Compound  Space group  System  Method  Remark  Result
wolframite-type zinc tungstate  -  substitutional carbon on the oxygen site, Wyckoff site 4g, x = 0.28, y = 0.39, z = 0.06, growth conditions minimizing the defect's E_form  r2SCAN with HSE06 band edges  -  defect formation energy at the valence band maximum (q = +3) -3.35 eV
Mg4Ag5Au  C2/m  197Au Mössbauer spectrum  r2SCAN meta-GGA  -  quadrupolar splitting for Au -1.01 mm/s; principal component of the electric field gradient at the gold site -9.48 ×10²¹ V/m²; Au quadrupolar asymmetry parameter η_Q 0.19
ordered ZnSnSb1.5P0.5  C2  -  r2SCAN+rVV10  -  F_vib(200 K) -2 meV/atom
MnNiPtZn  I-4m2  -  r2SCAN meta-GGA  -  principal component of the electric field gradient at the platinum site 10.6 ×10²¹ V/m²; Pt quadrupolar asymmetry parameter η_Q 0.00
La4SnP2  Cmcm  -  r2SCAN+rVV10  -  P quadrupolar asymmetry parameter η_Q 0.10
Co2Ni7Pt2  C2/m  -  r2SCAN+SOC  -  magnetocrystalline anisotropy energy per unit volume 0.35 MJ/m³; MAE 0.030 meV per magnetic atom; anisotropy field 0.97 T; hardness parameter κ 0.74; theoretical maximum energy product 159 kJ/m³
Fe3Rh4Ir2  C2/m  193Ir Mössbauer spectrum  r2SCAN meta-GGA  -  quadrupolar splitting for Ir 0.38 mm/s; principal component of the electric field gradient at the iridium site 2.40 ×10²¹ V/m²; Ir quadrupolar asymmetry parameter η_Q 0.38
PbTi2O6  C2/m  titanium-on-lead antisite, chemical potentials set by the host's decomposition products  r2SCAN with HSE06 band edges  further charges may be stable  defect formation energy at the valence band maximum (q = +1) 0.24 eV
SbO(AsO4)  P212121  substitutional tungsten on the antimony site, Δμ at the growth limit of lowest defect ΔH_f  r2SCAN with HSE06 band edges  further charges may be stable  defect formation energy at the valence band maximum (q = +1) -2.58 eV; defect formation energy at the valence band maximum (q = 0) 0.48 eV
VIrPtZn  P4mm  -  r2SCAN meta-GGA  -  principal component of the electric field gradient at the iridium site 18.1 ×10²¹ V/m²; Ir quadrupolar asymmetry parameter η_Q 0.00
hexagonal FeGe  P6/mmm  -  r2SCAN+SOC  -  orbital magnetic moment of iron with spins along c 0.048 Bohr magnetons; m_L(Fe) with spins along the a direction 0.051 Bohr magnetons
CrCoRh6  P4/mmm  -  r2SCAN+SOC  -  magnetocrystalline anisotropy energy per unit volume -0.21 MJ/m³; MAE -0.071 meV per magnetic atom
Sr5Pt2Au  I4/mcm  197Au Mössbauer spectrum  r2SCAN meta-GGA  -  quadrupolar splitting for Au -1.50 mm/s; principal component of the electric field gradient at the gold site -14.1 ×10²¹ V/m²; Au quadrupolar asymmetry parameter η_Q 0.00
BeZnSi2As4  I-4  substitutional manganese on the zinc site, Δμ at the growth limit of lowest defect ΔH_f  r2SCAN with HSE06 band edges  further charges may be stable  formation energy for E_F in the middle of the band gap 0.39 eV
NbP (001) (I41md) covered by TaRu (101) (P4/mmm)  -  -  r2SCAN+rVV10  the work of separation and contact potential missed their lab checks  work of separation W_sep 3.34 J m⁻²; smallest cross-interface atomic separation 2.35 Å; contact potential difference Φ(TaRu) − Φ(NbP) 0.12 eV
orange mercuric iodide  P42/nmc  -  r2SCAN+rVV10  -  principal component of the electric field gradient at the mercury site 2.72 ×10²¹ V/m²; Hg quadrupolar asymmetry parameter η_Q 0.31; absolute value of the nuclear quadrupole coupling constant of mercury 25.5 MHz; maximum mercury nuclear quadrupole resonance (NQR) frequency 12.9 MHz
ScFeGa  Imma  -  r2SCAN+SOC  -  magnetocrystalline anisotropy energy per unit volume 0.19 MJ/m³; MAE 0.056 meV per magnetic atom; anisotropy field 1.2 T
rhombohedral LaAlO3  R-3c  Al vacancy  HSE06 hybrid DFT  the host may rearrange around v_Al(+1)  (+1/0) CTL above the VBM 0.71 eV; (+1/0) CTL below the CBM 4.75 eV
Ni2RhIr2  P-3m1  -  r2SCAN+SOC  -  orbital magnetic moment of rhodium with spins along c 0.013 Bohr magnetons; m_L(Ni) with spins along the a direction 0.033 Bohr magnetons; m_L(Rh) with spins along the a direction 0.002 Bohr magnetons
YMgGa  P-62m  neutral yttrium vacancy, Y-rich growth conditions  r2SCAN meta-GGA  ends as Mg on Y's site beside a vacancy of Mg  ΔE_f 3.01 eV
R-3m GeSb2Te4(0001) on P-3m1 HfSe2(0001)  -  -  r2SCAN+rVV10 with HSE06 band edges  this method missed its lab check  CBM of GeSb2Te4 relative to HfSe2 0.12 eV
MnRh4Ir  Cmmm  -  r2SCAN meta-GGA  -  absolute value of the nuclear quadrupole coupling constant of iridium 125 MHz; maximum iridium nuclear quadrupole resonance (NQR) frequency 62.9 MHz
Y3IrGa3Sn2  P-62m  193Ir Mössbauer spectrum  r2SCAN meta-GGA  -  quadrupolar splitting for Ir 0.74 mm/s; principal component of the electric field gradient at the iridium site 4.80 ×10²¹ V/m²; Ir quadrupolar asymmetry parameter η_Q 0.00
ZrTaO4  P21/c  -  r2SCAN meta-GGA  -  elastic constant C15 18.0 GPa; elastic constant C35 11.9 GPa